potassium gallium hydride in Pnma by r2SCAN → ΔEf -0.26 eV/atom
Ni7Ga9 in P-31m by PBE → ΔEf -0.38 eV/atom
radium yttrium tantalum oxide (Ra2YTaO6) in Fm-3m by r2SCANh → ΔEf -3.42 eV/atom
TlCu2GaSe4 in I-4 by r2SCAN → ΔEf -0.43 eV/atom
Mn4Co4BP3 in Pmn21 by r2SCAN → ΔEf -0.54 eV/atom
yttrium iridium boride (YIr3B2) in P6/mmm by PBE → ΔEf -0.68 eV/atom
MnCrAsO6 in P42nm by r2SCAN+U → ΔEf -1.83 eV/atom
palladium scandium oxide (PdScO2) in P63/mmc by r2SCAN → ΔEf -2.44 eV/atom
Al3AsP2 in P42/mmc by r2SCAN → ΔEf -0.50 eV/atom
yttrium iron silicide (YFe2Si2) in I4/mmm by PBE → ΔEf -0.68 eV/atom
sodium peroxide in P-62m by r2SCAN → ΔEf -1.22 eV/atom [experiment: formation enthalpy = -513.2 kJ/mol (hexagonal, 298 K)]
cesium iron selenide (CsFeSe2) in C2 by r2SCAN → ΔEf -0.86 eV/atom
bismuth magnesium iodide (Bi2MgI2) in R-3m by r2SCAN+rVV10 → ΔEf -0.68 eV/atom
potassium manganate(VII) in R-3m by r2SCAN → ΔEf -1.49 eV/atom [experiment: KMnO4 (Pnma): formation enthalpy = -813 kJ/mol (298 K)]
manganese nickel phosphide (MnNiP) in P4/nmm by r2SCAN → ΔEf -0.62 eV/atom
AgBr in P-3m1 by HSE06 → ΔEf -0.46 eV/atom [experiment: AgBr (Fm-3m): formation enthalpy = -100 kJ/mol (298 K)]
Sr2BiFeO6 in Fm-3m by r2SCAN+U → ΔEf -2.15 eV/atom
rubidium scandium tin selenide (Rb2Sc2SnSe5) in P21/m by r2SCAN+rVV10 → ΔEf -1.55 eV/atom
ZnCrF6 in R-3 by r2SCAN → ΔEf -2.69 eV/atom
rubidium palladium chloride (Rb5Pd2Cl9) in I4/mmm by r2SCAN+rVV10 → ΔEf -1.73 eV/atom
sodium copper phosphide (Na2CuP) in Cmcm by PBE → ΔEf -0.39 eV/atom
strontium cobalt oxide (Sr3CoO5) in R3m by r2SCAN+U → ΔEf -2.39 eV/atom
antimony(III) oxyfluoride in Cmcm by PBE → ΔEf -1.75 eV/atom
sodium orthoniobate in Pmn21 by r2SCAN → ΔEf -2.39 eV/atom